Pt5Cu3 [P1], neutral Pt-on-Cu antisite (Pt_Cu) (site 1 of 3), Cu-rich limit, 24-atom supercell by r2SCAN → defect formation energy 0.53 eV
TiAgCuAl [F-43m] by AM05 → density of states within about 0.4 eV of the Fermi level 0.592 states/eV per atom